Calculated properties

Compound  Case  Functional  Remark  Initial-state core-level binding-energy shift (CLS) of Ti 2p relative to the mean for the electrode's interior sites [eV]
metal-insulator-metal stack (monoclinic HfO<sub>2</sub>(001), Ti<sub>3</sub>AlC(001) electrodes)  model's only Ti atom bonded to three Al, one C, one Hf and one O in the electrode in a stack  PBEsol on r2SCAN geometries  atoms' shifts narrowly missed their lab check; one small model of the interface; the stack's own moments are left out  0.41
TiN(001)/monoclinic ZrO<sub>2</sub>(010)/TiN(001) capacitor with excess oxygen (5.5 atoms/nm²)  model's only Ti atom bonded to four N and three O in the electrode in a stack  PBEsol on r2SCAN geometries  atoms' shifts narrowly missed their lab check; one small model of the interface  1.30